First-principles data

The reaction O-H* + TiCp(NMe2)3 → O-Ti(C5H5)(NMe2)2* + HNMe2 (first ligand exchange) on α-cristobalite SiO$_{2}$(101) at a hydroxyl coverage of 4.9 nm⁻² (one OH per silanol Si) (computational cell spanning 1.63 nm^2) was studied in r2SCAN+rVV10 (remark: not checked against measurements; includes a rearrangement after desorption), where its ΔE for desorption of the volatile product equals -0.17 eV.